crystal & symmetry & method & ⟨dNN⟩ (Ta site, 7-fold coordination) [Å] \\
\hline
TaZrTi2Si4 & Pm, #6 & GGA-PBE & 2.711 \\